Simulation summary

compound & space group & case & theory & remark & result \\
\hline
Sr$_3$Sn$_2$O$_7$ & Cmcm, orthorhombic & Ge incorporated on the O sublattice (site 1 of 4), 1 in 14 & DFT-r2SCAN & doubtful & theoretical widest gap near the Fermi level 0.523 eV \\
CaZn & Cmcm, orthorhombic & - & v2-sregTM & - & density of states within about 0.4 eV of the Fermi level 0.763 states/eV per atom \\